Calculated properties

| formula | space group | system | method | remark | highest-frequency Γ mode without LO–TO splitting [cm^-1] |
|---|---|---|---|---|---|
| NiAlGe | F-43m | +1.6% uniaxial strain along [110] | DFT-PBEsol | without LO-TO splitting | 294 |